[HSE06 hybrid DFT] InTi₂ (I4/mmm, no. 139): density of states N(E) averaged over approximately EF ± 0.4 eV = 0.575 states/eV per atom
[r2SCAN meta-GGA] NiTiSi₄ (C2/m, no. 12), neutral Ni-on-Ti antisite, 36-atom cell, from the pure elements: formation energy = 2.10 eV
[DFT (PBEsol)] IrKCs₂F₆ (Fm3̄m, no. 225): bulk modulus = 39 GPa
[DD-RSH-CAM] Sc₂Br₂Cl (C2/m, no. 12), neutral Li interstitial defect, 30-atom cell (remark: doubtful: a missing or small moment may come from starting with too little spin, or none): cell spin magnetic moment = 0.000 Bohr magnetons, maximum atom-resolved spin moment = 0.076 Bohr magnetons
[HLE17] cubic gallium nitride: median optical excitation energy = 8.150 eV
[HSE06+D3(BJ)] GeSeTe (P3m1, no. 156), 2D sheet, 1 layer (remark: doubtful): E_vac − EF = 5.32 eV
[DFT-LDA] Al₄Ir₂Mn (R3̄m, no. 166): calculated Eg = 0.00 eV
[DFT-LDA] PdSr₃P₄ (Immm, no. 71), substitutional Ba on the Sr site (8-fold site), 1 in 12: density of states N(E) averaged over approximately EF ± 0.4 eV = 0.326 states/eV per atom
[r2SCAN+D4] Th2S2SeH2, Ce substituting for Th in a sheet, 12.5% Ce (remark: doubtful): conduction band minimum below the vacuum level = 6.12 eV
[HSE06 hybrid DFT] Pt₃RuY₄ (110) surface (P4/mmm, no. 123), 7.3 Å film (remark: doubtful): density of states N(E) averaged over approximately EF ± 0.2 eV = 0.623 states/eV per atom
[HSE06 hybrid DFT] SnMn (101̄1) surface (P6/mmm, no. 191), 10.6 Å film: calculated Eg = 0.00 eV
[r2SCAN+D3(BJ)] TaHf₂Se₄Te₂ (C2/m, no. 12): E_form = -1.11 eV per atom
[HSE06 hybrid DFT] Bi5SbS3Te6, sheet: calculated max. energy gap near EF = 1.133 eV, calculated gap between the highest occupied and lowest unoccupied levels = 1.133 eV
[PBEsol+D3(BJ)] cesium magnesium bromide (CsMgBr₃) (P6₃/mmc, no. 194), (101̄0)-oriented surface, 19.6 Å film: surface energy γ = 0.28 J/m^2
[HSE06 hybrid DFT] wurtzite beryllium oxide (P6₃mc, no. 186), substitutional Pt on the Be site, 1 in 18: unit cell dimension a = 2.726 Å, lattice constant c = 4.501 Å, mean dopant–neighbour distance over the 4 closest atoms = 2.052 Å, relative change in volume per atom = 6.164 %
[r2SCAN meta-GGA] HAlTeO₅ (C2/c, no. 15): bulk modulus = 71 GPa
[rVV10] Sn₃ZrS₆Se₂ (P3m1, no. 156), substitutional As on the Se site (next to 3 Zr), 1 in 6: calculated gap between the highest occupied and lowest unoccupied levels = 0.000 eV
[r2SCAN+rVV10] RuSn2 (I4/mcm): density of states N(E) averaged over approximately EF ± 0.4 eV = 0.619 states/eV per atom
[rMS-RPBEl] AgCu4Zn8 (C2/m), neutral H interstitial, 26-atom cell, from the pure elements (remark: doubtful: it includes the strain energy of another functional's geometry): formation energy = 1.04 eV
[DFT-LDA] SnGeSi (010) surface (Imma, no. 74), 8.4 Å film, hydrogen-capped: calculated minimum direct band gap = 0.315 eV
[PET-OMat-S (machine-learned potential)] TaAuAl (P4/nmm): elastic constant C44 = 45.90 GPa, Hill-averaged Poisson ratio = 0.372, aggregate compressional wave velocity VP = 3.830 km/s, aggregate shear-wave velocity VS = 1.730 km/s, θD from elastic constants = 224.2 K
[DFT (PBEsol)] AgSbSe (010) surface (Pnma, no. 62), 8.6 Å film: surface energy γ = 0.35 J/m^2
[r2SCAN0] orthorhombic silicon diselenide: calculated Eg = 3.57 eV; vs experiment: SiSe2 (phase not stated): band gap 2.4 eV
[rVV10] MoZnF₆ (C2/m, no. 12): maximum atom-resolved spin moment = 1.246 Bohr magnetons
[HSE06 hybrid DFT] Ba2VS4 (P21/m), neutral Ba vacancy (11-fold site), 28-atom cell: cell spin magnetic moment = 2 Bohr magnetons, maximum atom-resolved spin moment = 1.013 Bohr magnetons
[DFT-LDA] rock-salt LaTe (Fm-3m): density of states N(E) averaged over approximately EF ± 0.4 eV = 0.736 states/eV per atom
[HSE06 hybrid DFT] TbNiAl2 (Cmcm), (001) surface, 3.4 Å film: E_vac − EF = 3.85 eV
[MACE-MPA-0 (machine-learned potential)] KRbSb₂S₄ (C2, no. 5): wavenumber of the lowest-lying optical phonon at the Brillouin zone centre (negative if imaginary) = 19.00 cm-1
[MACE-MPA-0 (machine-learned potential)] NpBaP₂O₈ (C2/c, no. 15), neutral missing Np atom, 48-atom cell, from the pure elements: formation energy = 9.56 eV
[DFT (PBEsol)] bismuth oxyselenide (Bi₂O₂Se) (I4/mmm, no. 139), substitutional Re on the Bi site, 1 in 18 (remark: doubtful: the result may have an error that comes from the set-up or the analysis): maximum atom-resolved spin moment = 0.832 Bohr magnetons
[DFT-LDA] TeSe₂O₆ (P2₁/c, no. 14) (remark: doubtful: it includes the strain energy of another functional's geometry): E_form = -1.02 eV per atom
[rev-vdW-DF2] In₃AlB₄Sb₆As₂ (Cm, no. 8): density of states N(E) averaged over approximately EF ± 0.4 eV = 0.164 states/eV per atom, E_mix (ref. In₂B₂Sb₃As and Al₂B₂Sb₃As, both P3m1) = 8.652 meV atom⁻¹